Computed values

r2SCAN predicts that Pt (Fm-3m, cubic) (in shear on (001) along [110], other stresses relaxed) (remark: a lower, probably false magnetic state was set aside) has a minimum phonon frequency over q-points commensurate with a small supercell at a shear strain of 3.5% (excluding acoustic modes at Γ, imaginary given as negative) of 1.91 THz.